Computed values

r²SCAN+rVV10 gives the etch step (*O)3SiF + HCl(g) + H2O(g) → (*O)2SiClF + *OH + H2O(g) (HCl breaking the Si-O back bond, with H2O as the proton's relay) on single-silanol-terminated (101) surface of α-cristobalite SiO2 with a hydroxyl density of 4.9 nm⁻² (1.63 nm² cell) (remark: this method missed its lab check on barriers; a lower adsorbed state, with the proton already passed, may exist) an intrinsic activation barrier (referenced to the adsorbed reactants) of 1.58 eV.

r²SCAN+rVV10 predicts that the etch step (*O)2(*SiH)SiF + HF(g) + H2O(g) → (*O)(*SiH)SiF2 + *OH + H2O(g) (HF breaking the Si-O back bond, with H2O as the proton's relay; O inserted in two of its back bonds) on Si(100)-(2×1), with one H on each dimer atom (1.18 nm² cell) (remark: this method missed its lab check on barriers) has an intrinsic activation barrier (referenced to the adsorbed reactants) of 0.70 eV, a barrier height relative to the separated reactants of -0.21 eV and a reverse activation energy relative to the adsorbed products of 0.74 eV.

ωB97M-V//r²SCAN+rVV10 gives the reaction GeH2* → Ge* + H2(g) (elimination from an adsorbed fragment; the group's H leaves with one of its own H atoms) bridging neighbouring atoms of two dimers in one row (Ge and Ge) on otherwise hydrogen-terminated Si(001) 2x1 surface whose outermost substrate layer is Ge (2.36 nm² cell) (remark: not checked against measurements; a lower path may exist) an energy barrier of 1.82 eV and a reverse activation energy from the adsorbed products of 1.13 eV.

PBE0-D3(BJ) on r²SCAN+rVV10 geometries predicts that the reaction Al-O + CH3OH → Al-OCH3 + H-O of one molecule with one Al-O bond in amorphous Al2O3 (at one 1.81 Å bond picked as typical, with the attacked Al bonded to 4 O, and the leaving O to 4 Al at angles of 105°, 106° and 109° to the bond) (remark: barely checked against measurements; a learned potential made the glass; other bonds change too; probably about 0.2 eV too low, to judge by coupled cluster on molecules; the search is unsure in glasses with a metal; includes the molecule's move from another atom, where it may react more easily; a higher saddle may lie on the way) has an activation energy relative to the molecule's lowest-energy state next to the bond of 1.52 eV.